At the DFT-HSE06 level, zinc-blende AlP in F-43m shows a calculated band gap of 2.4 eV. In the lab, AlP (F-43m) shows a band gap of 2.45 eV (300 K, indirect).

According to DFT-PBE, LaPdGa<sub>2</sub> in Cmmm (uniaxial [001] strain of -1%) has a lattice constant a of 4.345 Å, a lattice constant b of 18.54 Å, a lattice constant c of 4.293 Å, a density of 7.394 g/cm³, a mean distance to the nearest neighbour of 2.732 Å and a shortest distance from Ga to its first shell of neighbours of 2.523 Å.

At the rev-vdW-DF2 level, TaNb<sub>2</sub>WRu<sub>2</sub> in P4mm shows a density of states within about 0.2 eV of the Fermi level of 0.850 states/eV per atom.

According to vdW-DF-C09, Fe<sub>2</sub>RhCo in P4/mmm has a density of states within about 0.2 eV of the Fermi level of 0.821 states/eV per atom, a mean Fermi velocity of 2.871 10⁵ m/s, a spin polarisation near the Fermi level of -66.07 % and a largest spin moment on one atom of 2.895 μB.

At the PET-OMAD-S (machine-learned potential) level, AgCdC<sub>12</sub> in P6/mmm (remark: without LO-TO splitting) shows a highest zone-center phonon of 1544 cm⁻¹.

At the DFT-PBE level, beta-GaAlO<sub>3</sub> in C2/m shows a lattice constant a of 12.16 Å, a lattice constant b of 2.992 Å, a lattice constant c of 5.785 Å, a density of 4.710 g/cm³, a mean distance to the nearest neighbour of 1.866 Å and a β of the conventional cell of 104.3 °.

According to DFT-PBEsol, TaMnB<sub>4</sub> in R3m (+1% (0001) biaxial strain) has a magnetic moment of 0.2 μB per atom.

At the PBE+U level, MnCo<sub>7</sub>O<sub>12</sub> in P-1 shows a largest spin moment on one atom of 4.580 μB.